formula & space group & case & method & calculated band gap [eV] \\
\hline
CoNiCuAl$_{2}$ & P3m1, trigonal & at 3 GPa & HSE & 0.00 \\